Crystal; System; Method; Remark; Shortest bond from adsorbate C to surface Ta [Å]
CF precursor or reactant on an unpassivated cubic TaN (100) surface, distorted; coverage 0.65 per nm², intact; RPBE; "distant slab atoms move, so it may depend on the cell's size; the thin slab distorts; the surface is metastable, as it has a lower form; at best metastable, as a reacted form is lower in r2SCAN+rVV10"; 2.19